DFT results

Compound; Symmetry; Case; Theory; Remark; Result
Si(110) surface with all other sites capped by H; -; band of the bend of SiH bonded to three Si (6 modes per cell) at the reacting site after the step SiHCl3(g) → SiHCl2* + Cl* (at two bonded surface atoms (bare Si and bare Si)), 1.3 nm² cell; r2SCAN+rVV10; the product may have lower forms; "harmonic band position averaged over modes with intensities as weights 629 1/cm; harmonic freq. (deuterated, H → D) 466 1/cm"
α-quartz silicon dioxide; -; F_O-F_O, charge 0, C1 symmetry, local vibrational mode: the only one, mainly a stretch of Si-F, in a phonon gap; HSE06 at r2SCAN's lattice; "its lab check passed, but had no case like this; the structure may be metastable in r2SCAN"; mode frequency (harmonic) 954 1/cm
cubic indium sesquioxide; -; Al_In-H_i, charge +1, C1 symmetry, local vibrational mode: the 3rd highest of 4, a bend or wag of H across its bond to O; PBEsol at r2SCAN's lattice; -; mode frequency (harmonic) 837 1/cm
α-aluminium oxide; R-3c, #167; N_O-Va_Al, charge +4, C1 symmetry, local vibrational mode: the 2nd highest of 3, mainly a stretch of O-N; PBEsol at r2SCAN's lattice; its lab check passed, but had no case like this; mode frequency (harmonic) 1180 1/cm
otherwise H-covered Ge(110); -; "band of the Si-C stretch of CH3 bonded to Si (mixed with the wag of SiH2 bonded to C and Ge; one mode per cell) at the reacting site after the step SiH3CH3(g) → SiH2CH3* + H* (at two bonded surface atoms (bare Ge and bare Ge)), 1.4 nm² cell"; rev-vdW-DF2; the product may have lower forms; harmonic normal-mode frequency 684 1/cm
monoclinic hafnium dioxide; P2_1/c, #14; C_O-Sc_Hf, charge +3, at a 3-fold site of O, C1 symmetry, local vibrational mode: the 3rd highest of 3; r2SCAN; "its lab check passed, but had no case like this; may lie within the host's longitudinal optical band"; mode frequency (harmonic) 832 1/cm